BaBiCu [#194], holes
functional: r2SCAN+SOC
remark: The undoped crystal's own electrons and holes change the coefficient by 10 μV/K or more up to 10²⁰ per cm³ at 300 K, up to 10²⁰ at 600 K and up to 10²⁰ at 900 K, and the second set's often at heavier doping and lower temperature too. Those values, of which some even have their sign reversed, hang on the overlap, and on giving electrons and holes the same relaxation time. r2SCAN can close a real gap
thermoelectric power at 300 K and a carrier density of 1e+18 cm⁻³: -20 uV/K
thermoelectric power at 300 K and a carrier density of 1e+19 cm⁻³: -18 uV/K
thermoelectric power at 300 K and a carrier density of 1e+20 cm⁻³: 14 uV/K

Ba2S8Zr3 [#12]
functional: r2SCAN+rVV10
root-mean-square displacement of Ba along one axis at 0 K: 0.042 angstrom
root-mean-square displacement of Zr along one axis at 0 K: 0.042 angstrom
root-mean-square displacement of S along one axis at 0 K: 0.055 angstrom